First-principles data

| formula | theory | remark | result |
|---|---|---|---|
| a-La0.92Hf0.08O1.362N0.118 | r²SCAN+rVV10 | a learned potential made the glass | harmonic lattice specific heat C_V at 500 K 0.352 J/(g K); harmonic lattice specific heat C_V at 600 K 0.359 J/(g K) |
| amorphous 76.6SiO2-17TiO2-6.4Al2O3 (mol%) | r²SCAN+rVV10 | a learned potential made the glass | harmonic lattice specific heat C_V at 100 K 0.262 J/(g K); harmonic lattice specific heat C_V at 150 K 0.411 J/(g K); harmonic lattice specific heat C_V at 200 K 0.536 J/(g K); harmonic lattice specific heat C_V at 250 K 0.640 J/(g K); harmonic lattice specific heat C_V at 300 K 0.726 J/(g K); harmonic lattice specific heat C_V at 400 K 0.855 J/(g K) |
| amorphous 77Al2O3-23TiO2 (mol%) | r²SCAN+rVV10 | a learned potential made the glass | harmonic lattice specific heat C_V at 100 K 0.220 J/(g K); harmonic lattice specific heat C_V at 150 K 0.390 J/(g K); harmonic lattice specific heat C_V at 200 K 0.541 J/(g K); harmonic lattice specific heat C_V at 250 K 0.665 J/(g K); harmonic lattice specific heat C_V at 300 K 0.763 J/(g K); harmonic lattice specific heat C_V at 400 K 0.897 J/(g K) |
| amorphous Mg70Cu28.5Au1.5 alloy | DFT-r2SCAN | a learned potential made the glass | harmonic lattice specific heat C_V at 100 K 0.389 J/(g K); harmonic lattice specific heat C_V at 150 K 0.504 J/(g K); harmonic lattice specific heat C_V at 200 K 0.561 J/(g K); harmonic lattice specific heat C_V at 250 K 0.592 J/(g K); harmonic lattice specific heat C_V at 300 K 0.610 J/(g K); harmonic lattice specific heat C_V at 400 K 0.629 J/(g K) |
| amorphous 30.7In2O3-40.5SnO2-28.8SiO2 (mol%) | r²SCAN+rVV10 | a learned potential made the glass | harmonic lattice specific heat C_V at 500 K 0.481 J/(g K); harmonic lattice specific heat C_V at 600 K 0.499 J/(g K) |
| amorphous Fe67Ti19Zr14 alloy | DFT-r2SCAN | a learned potential made the glass; some cells are partly ordered | harmonic lattice specific heat C_V at 500 K 0.410 J/(g K); harmonic lattice specific heat C_V at 600 K 0.413 J/(g K) |
| amorphous 78.7HfO2-12.4Al2O3-9ZrO2 (mol%) | r²SCAN+rVV10 | a learned potential made the glass | harmonic lattice specific heat C_V at 100 K 0.124 J/(g K); harmonic lattice specific heat C_V at 150 K 0.190 J/(g K); harmonic lattice specific heat C_V at 200 K 0.243 J/(g K); harmonic lattice specific heat C_V at 250 K 0.284 J/(g K); harmonic lattice specific heat C_V at 300 K 0.315 J/(g K); harmonic lattice specific heat C_V at 400 K 0.355 J/(g K) |
| amorphous 95SiO2-5ZnO (mol%) | r²SCAN+rVV10 | a learned potential made the glass | harmonic lattice specific heat C_V at 100 K 0.259 J/(g K); harmonic lattice specific heat C_V at 150 K 0.404 J/(g K); harmonic lattice specific heat C_V at 200 K 0.526 J/(g K); harmonic lattice specific heat C_V at 250 K 0.629 J/(g K); harmonic lattice specific heat C_V at 300 K 0.716 J/(g K); harmonic lattice specific heat C_V at 400 K 0.850 J/(g K) |
| amorphous 83.7TiO2-16.3Nb2O5 (mol%) | r²SCAN+rVV10 | a learned potential made the glass | harmonic lattice specific heat C_V at 500 K 0.726 J/(g K); harmonic lattice specific heat C_V at 600 K 0.753 J/(g K) |
| amorphous Zr65Ti35 oxide | r²SCAN+rVV10 | a learned potential made the glass | harmonic lattice specific heat C_V at 100 K 0.190 J/(g K); harmonic lattice specific heat C_V at 150 K 0.307 J/(g K); harmonic lattice specific heat C_V at 200 K 0.399 J/(g K); harmonic lattice specific heat C_V at 250 K 0.467 J/(g K); harmonic lattice specific heat C_V at 300 K 0.516 J/(g K); harmonic lattice specific heat C_V at 400 K 0.579 J/(g K) |
| a-B0.58Si0.42O1.537N0.116 | r²SCAN+rVV10 | a learned potential made the glass; the cells have voids | harmonic lattice specific heat C_V at 500 K 1.09 J/(g K); harmonic lattice specific heat C_V at 600 K 1.18 J/(g K) |
| a-Ge43Te33Se24 | r²SCAN+rVV10 | a learned potential made the glass | harmonic lattice specific heat C_V at 100 K 0.203 J/(g K); harmonic lattice specific heat C_V at 150 K 0.234 J/(g K); harmonic lattice specific heat C_V at 200 K 0.248 J/(g K); harmonic lattice specific heat C_V at 250 K 0.256 J/(g K); harmonic lattice specific heat C_V at 300 K 0.260 J/(g K); harmonic lattice specific heat C_V at 400 K 0.264 J/(g K) |